Calculated properties

Calculations on a (10-11) slab of Co2PtNi2 (slab thickness of about 9 Å, indexed in the ordered cell, Co atoms nearest the surface replaced with Mn) with PBEsol+SOC yield an electronic DOS in a window of about ±0.2 eV centered on the Fermi energy of 1.262 states/eV per atom, a maximum spin magnetic moment on a single atom of 3.704 μ_B and a max. abs. orbital moment on a single atom of 0.098 μ_B.
Calculations on the C_P defect in YCo2P2 in P-3m1, no. 164 (1 of 12 replaced) with DFT (PBEsol) yield a ΔE_sub of 2.53 eV.
With MS0, we obtain for the Si_Ga defect (site 2 of 3) in Sr2Au3Ga4Sb in C222, no. 21 (1 of 12 replaced) (remark: doubtful: the cell isn't fully relaxed) an electronic DOS in a window of about ±0.4 eV centered on the Fermi energy of 0.344 states/eV per atom.
Calculations on TiNi2Cu in Pmmn, no. 59 with DFT (r2SCAN) yield a volume of 11.8 A^3/atom.